Simulation summary

formula & space group & functional & remark & energy relative to the composition-weighted average of HfS$_2$ and ZrS$_2$ in their R$\bar{3}$m forms [meV per atom] \\
\hline
HfZrS$_4$ & P2/m, No. 10 & TPSSh & doubtful: it includes the strain energy of another functional's geometry & 0.774 \\